Calculated properties

Formula; Symmetry; Method; net magnetization [μB/atom]
ThAuAl; F-43m; DFT-r2SCAN; 0.0
cesium tetrafluoroaluminate; C2/c; DFT-r2SCAN; 0.0
Co2Ni3Si3V4; C2; DFT-r2SCAN; 0.0
BaMgSi; P4/nmm; DFT-r2SCAN; 0.0
LiMn3N; Pm-3m; DFT-r2SCAN; 0.0
Al4NiSi2Sr; P4/mmm; DFT-r2SCAN; 0.0
Ba2LuNbO6; R-3; DFT-HSE06; 0.0
lutetium oxychloride; P2_13; r²SCAN+rVV10; 0.0
AlFe2Sc4Si3; P-1; DFT-r2SCAN; 0.0
CuBS2; I-42d; r²SCANh; 0.0
elpasolite CLYC; -; DFT-r2SCAN; 0.0
AsFeMn; P-62m; DFT-r2SCAN; 0.0
Cu7O8; Cmmm; DFT-r2SCAN; 0.0
Cs3NaTe; Pm-3m; DFT-PBE; 0.0
cesium auride; P-62m; DFT-r2SCAN; 0.0
BaI4Mg; P2_1/c; HSEsol; 0.0
CrInSe2; Fd-3m; DFT-r2SCAN; 0.0
Bi2Cs4Hg; P2_1/m; r²SCAN+rVV10; 0.0
Ca(OH)Cl; P63mc; r²SCAN+rVV10; 0.0
IrPSe; P2_13; DFT-r2SCAN; 0.0
AgF6U; P4_2/mcm; DFT-HSE06; 0.0
Cs2ScIO6; Fm-3m; r²SCAN+rVV10; 0.0
AlBe3F9Ne; R32; DFT-r2SCAN; 0.0
Be8F3N3O2; P-3m1; r²SCAN+rVV10; 0.0